optB88-vdW gives the (010) surface of Y2IrSi (Amm2) (4.1 Å film) a work function of 2.29 eV.
LDA gives the (100) surface of ZrNi2In5 (I4/mmm) (6.5 Å film) a work function of 4.30 eV.
PBEsol predicts that a film, in (11-20) orientation, of Pt1 Te1 Y2 (≈12-Å-thick layer with the outermost Pt substituted by Pd, indices in the ordered crystal's lattice basis) has a work function of 3.41 eV.
LDA predicts that the (001) surface of Ag1 Hf1 Sc1 (Pnma) (6.0 Å thin film) has a work function of 3.17 eV.
PBEsol gives the (100) surface of Al2 B2 Co3 (Cmmm) (7.3 Å thin film) (remark: doubtful: the cell's symmetry or starting geometry may have kept it from a lower structure) a work function of 4.85 eV.
HSE06 predicts that the (001) surface of Ag8 Al1 (I4/mmm) (4.1 Å thin film) (remark: doubtful) has a work function of 4.23 eV.
vdW-DF-C09 predicts that the (100) surface of B2 Co1 Fe1 La1 (I-4m2) (7.3 Å thin film) has a work function of 3.74 eV.
rev-vdW-DF2 predicts that a film, in (110) orientation, of Al3 Cu4 W1 (thickness ~8 Å, Pt replacing the outermost Al atoms) has a work function of 5.06 eV.